Simulation summary

formula, space group, case, method, photon energy of the first bright exciton (counted from HSE06's gap) [eV]
tetragonal NbBO4, "I41/amd, No. 141", gap: HSE06, "the Bethe-Salpeter equation (on r2SCAN's bands, from HSE06's gap)", 3.74
rhombohedral Mg2TlSbO6, "R3, No. 146", gap: HSE06, "the Bethe-Salpeter equation (on r2SCAN's bands, from HSE06's gap)", 2.94